Within r2SCAN meta-GGA, Ti3Cu2Al (Pmmn) is found to have a unit cell dimension a of 2.893 Å, a cell length b of 8.630 Å, a cell length c of 7.149 Å, a theoretical density of 5.538 g/cm³, a mean nearest-neighbour distance of 2.604 Å and a shortest Ti nearest-neighbour distance of 2.700 Å.
SnTi$_2$Pb$_3$O$_9$ (Pm, #6) (-0.8% [010] uniaxial strain) was studied in DFT (PBE) (remark: doubtful), where its m$_h$* (harmonic average over directions) equals 0.699 m0.
hcp Al (P6$_3$/mmc, #194) (under biaxial strain of +1% in the (0001) plane, other dimensions fixed) was studied in PET-OMat-S (machine-learned potential) (remark: without LO-TO splitting), where its top zone-centre optical mode equals 274 cm^-1.
Ga$_3$PSb$_2$ (Imm2, #44) was studied in DFT-LDA, where its transverse acoustic velocity v$_T$ in polycrystalline form equals 2.724 km/s and its Debye temperature from elastic constants equals 308.5 K.